PET-MAD-S 1.6 (machine-learned potential) predicts that Li2O (Fm-3m) (-1% uniaxial strain along [001]) has an energy difference ΔE with respect to the unstrained lattice of 0.551 meV per atom and a uniaxial stress (+ tensile, − compressive) of -2.280 GPa.
GAM predicts that BaS2 (Immm) (+3.6% biaxial strain in the (010) plane, other dimensions held) has a lowest zone-centre optic mode frequency (negative when imaginary) of 78.96 cm^-1.